Computed values

At the HSE06 ΔSCF on r2SCAN+rVV10 geometries level, a C atom (in C8H19HfO3; bonded to 3 H and C; one of 6 alike) of the adsorbed product of the step O-Hf(OtBu)3* + H2O → O-Hf(OH)(OtBu)2* + tBuOH (earlier: Hf(OtBu)4 binds at O-H and loses OtBu as tBuOH) on monoclinic HfO2(-111) hydroxylated to 2.3 bridged and 2.3 terminal OH groups/nm² (coverage 0.76 × 10¹⁴ cm⁻²) (remark: not checked against measurements; the product may have lower forms) shows a core-level C 1s binding-energy shift (relative to C bonded to 3 H and C in gaseous Hf(OtBu)4) of 0.30 eV. According to rev-vdW-DF2//r2SCAN+rVV10, EtCOOH adsorbed on Si(111), with one H on each top Si atom (adsorbed without dissociation, 0.87/nm²) (remark: not checked against measurements) has an adsorption energy (negative if bound) of -0.26 eV. At the optB88-vdW//rev-vdW-DF2 level, SiH2CH3 adsorbed on the PF3-precovered (2.6 nm⁻²), Ni/Si-terminated NiSi(111) surface (slab area 1.16 × 10⁻¹⁴ cm² per cell) (remark: the same calculation in rev-vdW-DF2 missed its lab check on clean surfaces; the layer rearranges into a higher form than its reference, and a lower one may exist) shows a formation energy (against CH4(g), SiH4(g) and H2(g)) of -0.52 eV and a change in adsorption energy from the clean surface (positive if weaker) of 0.23 eV. At the r²SCAN level, SiGe (space group F-43m) doped with Mg to 1.5×10²¹ cm⁻³ (6.25% substitution of Si) (long-range-ordered alloy, regularly spaced neutral dopants, constrained to the pristine r2SCAN cell, no SO coupling) (remark: not checked against measurements) shows a dopant scattering potential for holes (rms matrix element times cell volume, between states 0.80 Å⁻¹ apart and 0.36 eV from the band edge) of 200 eV Å³. At the PBEsol level, O at the Σ5 (001) twist grain boundary in fcc Al (one solute atom per 0.80 nm²) (remark: only its sign in r2SCAN was checked against measurements) shows a Rice-Wang change in the work of separation per solute atom (negative if embrittling) (solute left where the cleavage finds it) of 0.13 eV. According to r2SCAN on HSE06 geometries, the Mg–K complex (Mg_Si–K_i) in α-quartz SiO2 (P3221, trigonal) (charge 0, spin 1/2, about C1 symmetry, nucleus: O with 2 Si at 1.62 Å, 2.54 Å from the atom with the most spin) (remark: HSE06, which gave the structure, may spread the hole too far) has a quadrupole coupling eQVzz/h of ¹⁷O of -4.72 MHz and a net spin on the atom (in its Voronoi cell) of 0.051 electrons. According to r2SCAN+rVV10//rev-vdW-DF2, IrCl(CO)3* + Si* → Ir(CO)3* + SiCl* on Ir(111) (7.8 Si/nm² precoverage) (slab area 1.03 × 10⁻¹⁴ cm² per cell) (remark: the same calculation in rev-vdW-DF2 missed its lab check on clean surfaces' barriers; a bond is so stretched that an adsorbate may be little more than its pieces; it may split as it lands; the barrier may be far too high, as the path may not begin at the reactant's lowest pose; only an estimate, as no saddle converged) has an activation barrier from the separately adsorbed reactants of 0.85 eV. According to HSE06 ΔSCF on r2SCAN+rVV10 geometries, an N atom (in C8H21N2Si; bonded to 2 C and Si, and to Cu of the surface) of reacted SiH2(NEt2)2 (split into C8H21N2Si (on Cu and O) and H (on Cu)) on clean (111)-oriented Cu2O surface (coverage 0.81 × 10¹⁴ cm⁻²) (remark: its lab check passed, but had no case like this; another termination may be more stable; the surface is metastable, as it has a lower form; includes a rearrangement of the slab; other products may be lower) has a core-level N 1s binding energy (from the vacuum level of the adsorbate-free surface, calibrated to one measured line) of 404.93 eV. At the r²SCAN level, an O atom (bonded to 4 Zn at 1.86 to 2.16 Å) in amorphous gallium zinc oxide with an atomic Ga:Zn ratio of 1:5 (quenched, defect-free, sample ID 5) (remark: such values missed their lab check; a learned potential made the glass) shows a quadrupole coupling C_Q of ¹⁷O of 3.21 MHz and a field-gradient asymmetry η of 0.58. According to r2SCAN+rVV10, one HF molecule in amorphous GeSe2 (at one cell's lowest site, centred 3.03 Å from the nearest atom of the undisturbed glass, closest contact H to Se 2.18 Å, at rest) (remark: a learned potential made the glass) has a Bader charge of the molecule of -0.11 e, a bond length in the molecule of 0.969 Å, a largest displacement of an atom of the glass of 0.26 Å and a strain energy of the glass of 0.04 eV. At the r2SCAN+rVV10 level, a single Zr adatom at a B step (with a triangular microfacet) of Cu(111) (remark: the adatom is metastable, as it's lower once it enters or rearranges the surface) shows a distance to the nearest Cu atom (at the step's foot) of 2.57 Å, a Bader charge (at the step's foot) of 1.31 e and a magnitude of its Hirshfeld spin moment (at the step's foot) of 0.47 μB. At the r²SCAN level, W at the Σ9 (221)[1-10] symmetric tilt grain boundary in fcc Rh (1.15 solute atoms per nm²) (remark: this method missed its lab check) shows a segregation energy from its most stable site in bulk Rh (negative if bound) (most stable site) of -0.17 eV.